Simulation summary

With DFT-r2SCAN, we obtain for Fe6 Ta1 Zr2 in P-3m1 a ρ_calc of 8.95 g/cm^3, an energy relative to the most stable decomposition products of 20 meV per atom, an energy of cohesion of 5.40 eV per atom and a DOS(E_F) of 0.63 per eV per atom.
Calculations on Re5Os4B in P-6m2 (no spin) with DFT-r2SCAN yield a ρ_calc of 20.81 g/cm^3, an energy of cohesion of 7.61 eV per atom and a DOS(E_F) of 0.489 per eV per atom.